Ti2Mn2RuIrSi2 (P-4m2); DFT (r2SCAN); Mn–Si nearest-neighbor distance: 2.53 Å; Ti–Mn nearest-neighbor distance: 2.53 Å; Ti–Ru nearest-neighbor distance: 2.53 Å; Ir–Si nearest-neighbor distance: 2.56 Å
Tl2O (R-3m); r2SCAN+rVV10; Tl–O nearest-neighbor distance: 2.52 Å
AuI2 (#12); r2SCAN+rVV10; Au–I nearest-neighbor distance: 2.74 Å
BaLa3Au4 (Pm); DFT (r2SCAN); NN Au–Au separation: 3.07 Å; La–Au nearest-neighbor distance: 3.13 Å; Ba–Au nearest-neighbor distance: 3.21 Å
V4P3 (#12); DFT (r2SCAN); V–P nearest-neighbor distance: 2.34 Å
MgAgGa (#189); DFT (r2SCAN); Ag–Ga nearest-neighbor distance: 2.71 Å; Mg–Ag nearest-neighbor distance: 2.83 Å
BaRh2GaP (I4mm); DFT (r2SCAN); Rh–P nearest-neighbor distance: 2.31 Å; Rh–Ga nearest-neighbor distance: 2.47 Å; Ba–P nearest-neighbor distance: 3.41 Å
La5NiGe3 (#193); DFT (r2SCAN); La–Ni nearest-neighbor distance: 2.86 Å; La–Ge nearest-neighbor distance: 3.16 Å